formula, system, functional, remark, result
surface step AlH(CH₃)₂(ads) → AlH(CH₃)(ads) + CH₃(ads) on Al/Ni-terminated NiAl(110) with a preadsorbed acac coverage of 2.4 nm⁻², "1.64 nm² cell, acac: acetylacetonate", optB88-vdW//rev-vdW-DF2, the same calculation in rev-vdW-DF2 missed its lab check on clean surfaces' barriers; an adsorbed state may be short-lived, activation barrier from the adsorbed reactant 0.43 eV
amorphous Ga-Zn mixed oxide with a molar Ga-to-Zn ratio of 5:1, "O atom (bonded to 3 Ga; 2.72 Å from the defect) at interstitial H (charge -1; as a hydroxyl; nearest metals Ga at 2.4 Å, Ga at 2.5 Å, Ga at 2.5 Å, Ga at 2.7 Å and Ga at 2.9 Å)", HSE06 on r²SCAN geometries, such values missed their lab check; a learned potential made the glass; metals trap two of the electrons; includes a lasting rearrangement of the glass, quadrupole coupling C_Q of ¹⁷O 5.80 MHz
hydroxylated (0001) surface of α-quartz SiO₂ with 9.7 geminal silanol groups nm⁻², "etch step (*O)2Si(OH)2 + HF(g) + HF(g) → (*O)2SiF(OH) + HF(g) + H2O(g) (HF replacing OH, with a second HF as the proton's relay), 1.44 nm² cell", transition-state theory on HSE06-D3(BJ)//r²SCAN+rVV10, r2SCAN+rVV10 missed its lab check on barriers; the products lie above the transition state, "log10 of the rate constant of crossing the barrier in s⁻¹ (from the adsorbed state, 25 °C) -4.2; log10 of the rate constant of crossing the barrier in s⁻¹ (from the adsorbed state, 250 °C) 2.7; log10 of the rate constant of crossing the barrier in s⁻¹ (from the adsorbed state, 600 °C) 6.3"
pristine Mo(110), "ordered monolayer of the carboxylic acid C12H25NO2 (R-COOH → RCOO* + ½ H2, R = 11-aminoundecyl), 4.09 molecules per nm², 2 per cell", rev-vdW-DF2, "this kind of calculation missed its lab check; a carboxylate has bent over, and binds through its carbon too", "monolayer thickness (from the uncoated surface's top atom to the molecules', not counting H) 12.4 Å"
(0001) surface of β-Si₃N₄ bearing 6.0 NH₂ and 6.0 NH per square nanometer, "band of the Si-N stretch of NH2 bonded to Si (mixed with the motion of the slab's own bonds; the lower in wavenumber of 2 such; one mode per cell) at the reacting site after the step N-H* + Hf(NMe2)4 → N-Hf(NMe2)3* + HNMe2, 1.5 nm² cell", rev-vdW-DF2, the product may have lower forms, mean length of the stretching bonds 1.757 Å
bare TiN(100) modified by 3:1 Cl-for-N replacement (2.8/nm²), "recoil ejection of N from the surface, kick along the outward normal to the N atom, which has 4 N-Ti bonds to the surface and lies 2.65 Å below the highest atom, 0.71 nm² cell at 0 K, one trajectory after a recoil of 11.79 eV", r²SCAN molecular dynamics, -, kinetic energy of the N along the normal (at 4.3 fs) 10.61 eV; kinetic energy of the N along the normal (at 9.02 fs) 7.79 eV; kinetic energy of the N along the normal (at 13.7 fs) 5.25 eV; kinetic energy of the N along the normal (at 20.72 fs) 3.00 eV; kinetic energy of the N along the normal (at 29.36 fs) 1.61 eV; kinetic energy of the N along the normal (at 44.13 fs) 0.57 eV
amorphous In-Zn oxide (In:Zn = 1:1), "O atom (of a hydroxyl; neighbours Zn at 2.08 Å (which has 4 O), In at 2.25 Å (5 O), In at 2.39 Å (6 O); H at 1.002 Å; 1.0 Å from the defect) at interstitial H (charge -1; as a hydroxyl; nearest metals In at 2.6 Å, Zn at 2.6 Å, In at 2.6 Å, In at 2.9 Å and Zn at 2.9 Å)", LAK ΔSCF on r²SCAN geometries, "a learned potential made the glass; metals trap two of the electrons, and in HSE06 such forms are almost never as stable as charge +1; includes a lasting rearrangement of the glass; without the cell's charged background, about 0.2 eV higher per unit of positive charge", core-level O 1s binding-energy shift (relative to its element's mean in the defect-free film) 1.24 eV
GaAs, "Se–N complex (Se_As–N_As), charge +1", r²SCAN, "such values missed their lab check, which had only other elements; one k-point can split like atoms by about 0.3 eV", initial-state Ga 2p binding-energy shift from the perfect crystal (one atom 1.3 Å from the defect's centre) 1.02 eV; initial-state Ga 2p binding-energy shift from the perfect crystal (mean over 2 atoms 2.9 Å from the defect's centre) 0.68 eV; initial-state Ga 2p binding-energy shift from the perfect crystal (mean over 2 atoms 3.3 Å from the defect's centre) 0.53 eV; initial-state Ga 2p binding-energy shift from the perfect crystal (one atom 3.9 Å from the defect's centre) 0.65 eV; initial-state Ga 2p binding-energy shift from the perfect crystal (one atom 4.4 Å from the defect's centre) 0.65 eV; initial-state Ga 2p binding-energy shift from the perfect crystal (one atom 5.1 Å from the defect's centre) 0.30 eV
hydroxylated α-Al₂O₃(0001) surface with 15.3 bridging OH groups per nm², "F atom (in HF, which has no bond to the surface; bonded to H; accepting an H bond from O, donating an H bond to O) of reacted atomic F (turned into HF (with H from the slab, with no bond to the surface)), coverage 0.73 per nm²", r²SCAN on r²SCAN+rVV10 geometries, other products may be lower, "Bader charge of F (ground state) -0.83 e; Bader charge of F (with the core hole, counting its charge) -0.01 e; adsorbate's gain of Bader electrons with the core hole (which overstates the charge transfer) 0.17"
gas-phase ligand exchange MgCp2 + Al(CH3)3 → Mg(CH3)Cp + Al(CH3)2Cp, -, collision-limit rate theory on ωB97M-V//ωB97X-D3(BJ), "not checked against measurements; no saddle was found, and the real rate may be far lower; one step's saddle wasn't found in DFT", "log10 of an upper bound on the reaction probability per collision (100 °C, high-pressure limit) -9.6; log10 of an upper bound on the reaction probability per collision (200 °C, high-pressure limit) -7.4; log10 of an upper bound on the reaction probability per collision (300 °C, high-pressure limit) -5.9; log10 of an upper bound on the reaction probability per collision (400 °C, high-pressure limit) -4.9"
"MoCl5 adsorbed on fluorinated bixbyite In2O3(111), with 3.4 bridging F per nm²", "coverage 0.56 per nm², reacted: split into MoOCl4 (with O from the surface, on F and In) and Cl (on In), 1 Mo-Cl bond opened", ωB97M-V//r²SCAN+rVV10, not checked against measurements; other products may be lower, reactive adsorption energy from the gas (negative if exothermic) -4.21 eV
"In-Ga-Zn oxide (amorphous, 1:3:6 metal atomic ratio)", "Zn atom (bonded to 4 O; 3.49 Å from the defect) at an O vacancy (charge 0; the missing O was bonded to 1 Ga and 3 Zn; nearest metals Zn at 1.5 Å, Ga at 1.6 Å, Zn at 2.0 Å, Zn at 2.7 Å and Zn at 3.5 Å)", r²SCAN, such values missed their lab check; a learned potential made the glass, quadrupole coupling C_Q of ⁶⁷Zn 24.1 MHz; field-gradient asymmetry η 0.72